Calculations on a complex of nitrogen at the oxygen position and nitrogen at the oxygen position in monoclinic ZrO2 (P21/c) (charge +2, spin 1, on the O site with 3 Zr at a mean 2.09 Å and the O site with 3 Zr at a mean 2.09 Å, about C1 symmetry, nucleus: Zr with 6 O at 2.03 to 2.31 Å and 1 N at 2.35 Å, 3.13 Å from the atom with the most spin) with DD-PBE0 on HSE06 geometries (remark: the ground state is unsure) yield a ⁹¹Zr nuclear quadrupole coupling constant (NQCC) of -30.0 MHz and a local spin population from Voronoi analysis of 0.052 electrons.